Calculated properties

Q: What does HSE06 give for an oxygen–zirconium divacancy ($\mathrm{V_{O}}$–$\mathrm{V_{Zr}}$) in m-zirconium dioxide (charge -3, spin 1/2, on the O site with 3 Zr at a mean 2.09 Å, about C1 symmetry, nucleus: O with 4 Zr at 2.12 to 2.28 Å, 4.93 Å from the atom with the most spin)?
A: The principal ¹⁷O hyperfine value (smallest in size) is -4.70 MHz, the principal ¹⁷O hyperfine value (middle in size) is -4.86 MHz, the principal ¹⁷O hyperfine value (largest in size) is -8.03 MHz and the core-polarization part of the isotropic ¹⁷O hyperfine coupling is 0.45 MHz.